We ran r2SCAN on SrCrU2N5 in Immm and found that its splitting between the top valence band and the next same-spin band is 0.19 eV.
When Y₂TiTe₄ in C2/m, monoclinic is calculated with r²SCAN+rVV10, the splitting between the top valence band and the next same-spin band is 0.32 eV.
We ran r²SCAN+rVV10 on K₂NpGeSe₄ in P2/m, monoclinic and found that its splitting between the top valence band and the next same-spin band is 0.20 eV.
We ran r2SCAN on Cs2PuF6 in P-3m1 and found that its splitting between the top valence band and the next same-spin band is 0.00 eV and its E_VBM − E_VBM(opposite spin) is 2.69 eV.
When Cu(SeO₂)₂(AsF₆)₂ in C2, monoclinic is calculated with r2SCAN, the splitting between the top valence band and the next same-spin band is 0.24 eV and the E_VBM − E_VBM(opposite spin) is 0.28 eV.
We ran r²SCAN+U on Sr₂MnTaO₆ in C2/m, monoclinic and found that its splitting between the top valence band and the next same-spin band is 0.40 eV.
When CuP₂O₆ in C2/c, monoclinic is calculated with r2SCAN, the splitting between the top valence band and the next same-spin band is 0.09 eV.
When K₂TcCl₆ in Fm3̄m, cubic is calculated with r²SCAN+rVV10, the splitting between the top valence band and the next same-spin band is 0.17 eV.